At the PBEsol on HSE06 geometries level, a pair made of an O substitutional on C and a Ga substitutional on Si in 4H-SiC (4H polytype, charge 0, spin 1/2, on the hexagonal site of Si and the quasi-cubic site of C, about C1 symmetry, nucleus: Si with 4 C at 1.88 to 1.90 Å, 2.88 Å from the atom with the most spin) (remark: the isotropic part lacks core polarization) shows an isotropic ²⁹Si hyperfine coupling a of -50.3 MHz and an axial ²⁹Si hyperfine coupling b (A∥ = a + 2b) of -1.51 MHz.
At the DD-PBE0 on HSE06 geometries level, a Rh interstitial defect in diamond cubic Si (Fd-3m) (charge +1, spin 1, about Td symmetry, nucleus: Si with 4 Si at 2.36 to 2.40 Å and 1 Rh at 2.75 Å, 2.75 Å from the atom with the most spin, mean of 6 alike) (remark: rough, as it's sensitive to the k-mesh; the isotropic part lacks core polarization) shows an isotropic ²⁹Si hyperfine coupling a of -2.52 MHz and an axial ²⁹Si hyperfine coupling b (A∥ = a + 2b) of -2.42 MHz.